Calculations on rhombohedral CuHfF6 (space group No. 148) with vdW-DF-cx yield a total magnetic moment per atom of 0.12 μB/atom.

With DFT-r2SCAN, we obtain for monoclinic Ag4Hf2Se5S (space group No. 6) a median photon energy of the optical transitions of 4.129 eV.

With PET-OMat-S (machine-learned potential), we obtain for orthorhombic Fe5CoPd6 (space group No. 71) an enthalpy of formation of -0.05 eV per atom.

Calculations on tetragonal Zr5Ni4Al (space group No. 83) (uniaxially strained by -0.8% along [110]) with DFT-PBEsol yield a V/N of 16.5 Å3/atom.

Calculations on C18H12CuS12 (space group P-1) (-0.75% biaxial strain in the (010) plane) with PBEsol+DMFT yield a largest lasting magnetic moment of any d shell in the paramagnetic regime of 0.119 Bohr magnetons, a maximum equal-time d-shell moment of 0.454 Bohr magnetons and a mass enhancement m*/m of 1.063.

Calculations on tetragonal CaZnSe2 (space group No. 122) with DFT-r2SCAN yield a V/N of 25.8 Å3/atom.

Calculations on monoclinic Lu6Se5 (space group No. 12) (with the lattice vectors of Sc6Se5) with PET-MAD-S 1.6 (machine-learned potential) yield a G_Hill of 58.74 GPa, a Young's modulus (Voigt–Reuss–Hill average) of 151.3 GPa, a Hill-averaged Poisson ratio of 0.287, a polycrystalline longitudinal sound velocity of 4.365 km s⁻¹, a polycrystalline transverse sound velocity of 2.384 km s⁻¹ and a Debye temperature from elastic constants of 286.4 K.

With r²SCAN+D3(BJ), we obtain for skippenite (Bi2Se2Te) an energy at which optical absorption first reaches 10 per micrometre of 1.470 eV, an optical reflectance for 589 nm light of 58.76 %, a refractive index n (λ = 589 nm) of 6.120, a 589 nm extinction coefficient of 2.945, a refractive index n (λ = 193 nm) of 1.040 and a 193 nm extinction coefficient of 1.434.